First-principles data

The complex formed by a Si substitutional on Zr and an Y substitutional on Zr (SiZr–YZr) in monoclinic zirconia (charge 0, spin 1/2, about C1 symmetry, nucleus: Zr with 7 O at 2.05 to 2.27 Å, 2.27 Å from the atom with the most spin) was studied in DFT-HSE06 (remark: a lower, rearranged state exists; the isotropic part is numerically unsure by about 3 MHz; the isotropic part lacks core polarization), where its ⁹¹Zr isotropic hyperfine coupling constant equals 6.18 MHz.

Within DFT-HSE06, the complex formed by a C substitutional on O and a La substitutional on Zr (CO–LaZr) in ordered Hf0.5Zr0.5O2 in Pc (polar orthorhombic phase, Hf and Zr in alternate (001) planes, charge 0, spin 1/2, on the O site with 1 Hf and 2 Zr at a mean 2.11 Å, about C1 symmetry, nucleus: Zr with 7 O at 2.00 to 2.45 Å and 1 C at 2.18 Å, 2.18 Å from the atom with the most spin) (remark: the isotropic part is numerically unsure by about 3 MHz; the isotropic part lacks core polarization) is found to have a ⁹¹Zr isotropic hyperfine coupling constant of -8.59 MHz.

Within r²SCAN on HSE06 geometries, Ti on Hf's site next to Zr on Hf's site in HfO2 in Pca21 (charge -2, spin 1, about C1 symmetry, nucleus: Zr with 7 O at 2.03 to 2.35 Å, part of the defect, 3.67 Å from the atom with the most spin) (remark: hardly checked against measurements for such a metal; the isotropic part is numerically unsure by about 3 MHz; the electron may be partly the host's own; the isotropic part lacks core polarization; in a test radical the isotropic part was over 25% off the all-electron value) is found to have a ⁹¹Zr isotropic hyperfine coupling constant of 2.17 MHz.

Within DD-PBE0 on HSE06 geometries, the complex formed by a P substitutional on Si and the Si vacancy (PSi–VSi) in zircon (ZrSiO4) (charge 0, spin 1/2, about Cs symmetry, nucleus: Zr with 8 O at 2.11 to 2.27 Å, 4.83 Å from the atom with the most spin) (remark: the isotropic part is numerically unsure by about 3 MHz; the isotropic part lacks core polarization) is found to have a ⁹¹Zr isotropic hyperfine coupling constant of 0.43 MHz.

Within DFT-HSE06, the complex formed by a Zr substitutional on In and the In vacancy (ZrIn–VIn) in bixbyite indium oxide (charge -1, spin 1/2, on the In site with 6 O at a mean 2.18 Å and the In site with 6 O at a mean 2.19 Å, about C1 symmetry, nucleus: Zr with 6 O at 1.97 to 2.26 Å, part of the defect, 5.37 Å from the atom with the most spin) (remark: this charge is never the stable one; the isotropic part is numerically unsure by about 3 MHz; the isotropic part lacks core polarization) is found to have a ⁹¹Zr isotropic hyperfine coupling constant of 0.05 MHz.

F on O's site next to Zr on Al's site in alpha-Al2O3 in R-3c (charge +1, spin 1/2, about C1 symmetry, nucleus: Zr with 5 O at 1.99 to 2.16 Å and 1 F at 2.12 Å, part of the defect and with the most spin) was studied in r²SCAN on HSE06 geometries (remark: hardly checked against measurements for such a metal; much of the isotropic part may be the PAW potential's error; the isotropic part is numerically unsure by about 3 MHz; the orbital term is left out, and may be large; the isotropic part lacks core polarization; in a test radical the isotropic part was over 25% off the all-electron value), where its ⁹¹Zr isotropic hyperfine coupling constant equals 143 MHz.

The complex formed by a Be substitutional on Al and a Zr substitutional on Al (BeAl–ZrAl) in wurtzite aluminum nitride in P6_3mc (charge +1, spin 1/2, about C1 symmetry, nucleus: Zr with 5 N at 2.02 to 2.90 Å, part of the defect, 3.79 Å from the atom with the most spin) was studied in DFT-HSE06 (remark: the isotropic part is numerically unsure by about 3 MHz; the isotropic part lacks core polarization), where its ⁹¹Zr isotropic hyperfine coupling constant equals 0.30 MHz.

Within DD-PBE0 on HSE06 geometries, P on Si's site next to Zr on Si's site in alpha-quartz SiO2 in P3221 (charge 0, spin 1/2, about C1 symmetry, nucleus: Zr with 5 O at 1.92 to 2.76 Å, part of the defect, 3.15 Å from the atom with the most spin) (remark: this charge is never the stable one; the isotropic part is numerically unsure by about 3 MHz; the isotropic part lacks core polarization) is found to have a ⁹¹Zr isotropic hyperfine coupling constant of -1.46 MHz.